Crystal, Space group, Case, Method, Result
NaCaLuH6, P-6, "+1.6% biaxial strain in the (11-20) plane, other dimensions held", DFT-PBEsol, "strain-induced change in total energy 1.789 meV per atom; average in-plane normal stress (+ tensile, − compressive) 2.096 GPa"
Al2GaIn5N2P6, Cm, +2% uniaxial strain along [001], MACE-MPA-0 (machine-learned potential), strain-induced change in total energy 2.632 meV per atom; σ_uniaxial (tensile > 0) 1.970 GPa
Ta4Rh, I4/m, +3% biaxial strain in the (001) plane, PET-MAD-S 1.6 (machine-learned potential), "strain-induced change in total energy 18.43 meV per atom; average in-plane normal stress (+ tensile, − compressive) 5.701 GPa"
ZnAg4Sr, P-6m2, +2% biaxial strain in the (0001) plane, DFT-PBEsol, "strain-induced change in total energy 5.493 meV per atom; average in-plane normal stress (+ tensile, − compressive) 2.053 GPa"
BiRhSe, P213, +3% biaxial strain in the (111) plane, DFT-r2SCAN, "strain-induced change in total energy 20.93 meV per atom; average in-plane normal stress (+ tensile, − compressive) 5.085 GPa"
Cu2MgSiSe4, Pmn21, +3% biaxial strain in the (010) plane, DFT-r2SCAN, "strain-induced change in total energy 13.24 meV per atom; average in-plane normal stress (+ tensile, − compressive) 3.265 GPa"
alpha-PbO2, Pbcn, -1.6% uniaxial strain along [001], DFT-r2SCAN, strain-induced change in total energy 1.569 meV per atom; σ_uniaxial (tensile > 0) -2.097 GPa
Al2Mg6Sr, P4/mmm, +1.5% biaxial strain in the (001) plane, PET-OMAD-S (machine-learned potential), "strain-induced change in total energy 0.805 meV per atom; average in-plane normal stress (+ tensile, − compressive) 0.339 GPa"